Computed values

r²SCAN+rVV10 shifted to the HSE06 gap predicts that C2H4NaO6P (space group P2/c, No. 13) has a refractive index in the long-wavelength limit of 1.53, a high-frequency dielectric constant of 2.34, an optical constant n at 589 nm of 1.54, a birefringence Δn at long wavelengths of 0.071, an optical birefringence at 589 nm of 0.074 and an Abbe no. of 75. r²SCAN+rVV10 shifted to the HSE06 gap gives C3H2F3N (space group P212121, No. 19) a refractive index in the long-wavelength limit of 1.48, a high-frequency dielectric constant of 2.20, an optical constant n at 589 nm of 1.49, a birefringence Δn at long wavelengths of 0.141, an optical birefringence at 589 nm of 0.148 and an Abbe no. of 65. r²SCAN shifted to the HSE06 gap predicts that CuMgScSe3 (space group Cmcm) has a refractive index in the long-wavelength limit of 2.92, a high-frequency dielectric constant of 8.55, an optical constant n at 589 nm of 3.37, a birefringence Δn at long wavelengths of 0.060, an optical birefringence at 589 nm of 0.139 and a threshold energy for direct absorption of 1 per micrometer of 1.66 eV. r²SCAN shifted to the HSE06 gap predicts that AgRuF5 (space group C2/c) has a refractive index in the long-wavelength limit of 1.84, a high-frequency dielectric constant of 3.39, an optical constant n at 589 nm of 1.97, a birefringence Δn at long wavelengths of 0.146, an optical birefringence at 589 nm of 0.191 and a threshold energy for direct absorption of 1 per micrometer of 2.38 eV.